DFT (PBEsol) predicts that a neutral N vacancy in rhombohedral Ti2CN (#166) (28-atom cell) has an average displacement of first-nearest-neighbor atoms away from the defect site of 0.080 Å and a maximum displacement of a host atom from its unrelaxed position of 0.084 Å.

r2SCAN meta-GGA gives a neutral As vacancy in orthorhombic Ga3AsN2 (#36) (36-atom cell) an average displacement of first-nearest-neighbor atoms away from the defect site of -0.176 Å and a maximum displacement of a host atom from its unrelaxed position of 0.482 Å.

rVV10 predicts that a neutral S vacancy (site 1 of 2) in triclinic ordered PtS0.4Se1.6 (#1) (30-atom cell) has an average displacement of first-nearest-neighbor atoms away from the defect site of 0.009 Å and a maximum displacement of a host atom from its unrelaxed position of 0.094 Å.

DFT (PBEsol) gives a neutral vanadium vacancy in trigonal NbVC (#156) (27-atom cell) an average displacement of first-nearest-neighbor atoms away from the defect site of 0.059 Å and a maximum displacement of a host atom from its unrelaxed position of 0.071 Å.

r2SCAN meta-GGA predicts that a neutral In-on-Al antisite (next to 4 P) in In2Al2P3As (Pmm2) (32-atom cell) has an average displacement of first-nearest-neighbor atoms away from the defect site of 0.147 Å and a maximum displacement of a host atom from its unrelaxed position of 0.149 Å.

r2SCAN+D3(BJ) gives a neutral Se vacancy in beta-InSe (32-atom cell) an average displacement of first-nearest-neighbor atoms away from the defect site of -0.250 Å and a maximum displacement of a host atom from its unrelaxed position of 0.254 Å.

DFT (PBE) predicts that a neutral Cl vacancy in rhombohedral ordered AgCl0.5Br0.5 (#166) (under -1.5% of biaxial strain in the (0001) plane ({111} on the underlying cubic axes), 28-atom cell) has an average displacement of first-nearest-neighbor atoms away from the defect site of 0.309 Å and a maximum displacement of a host atom from its unrelaxed position of 0.373 Å.

DFT (PBEsol) predicts that a neutral Se-on-Pb antisite (site 3 of 3) in Pb5Sn3Se8 (P2/m) (32-atom cell) has an average displacement of first-nearest-neighbor atoms away from the defect site of -0.016 Å and a maximum displacement of a host atom from its unrelaxed position of 0.186 Å.